Compound & Symmetry & Method & Result \\
\hline
C12H8ClNO2S2 & P-1 & r2SCAN+rVV10 & electron DOS mass m_de 9.4 m₀; electron effective density of states (Nc) at 300 K 7.3e+20 cm⁻³; energy of the next conduction band above the lowest one 0.02 eV; effective mass of a hole (m*_h) 9.2 m₀; DOS effective mass m*_DOS (holes) 8.4 m₀; effective density of states in the valence band at 300 K 6.1e+20 cm⁻³ \\
CsBaCrH6 (cesium barium chromium hydride) & P3m1 & r2SCAN & electron DOS mass m_de 1.8 m₀; electron effective density of states (Nc) at 300 K 6e+19 cm⁻³; energy difference from the first conduction band to the next with the same spin 0.30 eV; effective mass of a hole (m*_h) 42 m₀; DOS effective mass m*_DOS (holes) 23 m₀; effective density of states in the valence band at 300 K 2.8e+21 cm⁻³ \\
C15H9NO4S & P-1 & r2SCAN+rVV10 & electron DOS mass m_de 3.2 m₀; electron effective density of states (Nc) at 300 K 1.4e+20 cm⁻³; energy of the next conduction band above the lowest one 0.05 eV; effective mass of a hole (m*_h) 11 m₀; DOS effective mass m*_DOS (holes) 7.2 m₀; effective density of states in the valence band at 300 K 4.9e+20 cm⁻³ \\
AgBi2RhO6 (silver bismuth rhodium oxide) & R3 & r2SCAN & electron DOS mass m_de 2.1 m₀; electron effective density of states (Nc) at 300 K 7.5e+19 cm⁻³; energy of the next conduction band above the lowest one 1.92 eV; effective mass of a hole (m*_h) 1.7 m₀; DOS effective mass m*_DOS (holes) 5.1 m₀; effective density of states in the valence band at 300 K 2.9e+20 cm⁻³ \\